Simulation summary

Task: estimate the DD-RSH-CAM result for Pt on the Mg site (PtMg) in ordered Mg0.75Cd0.25Te [P-43m] (chemically ordered alloy).
Answer: luminescence band width at room temperature for capture of a hole by the defect with charge -1 0.31 eV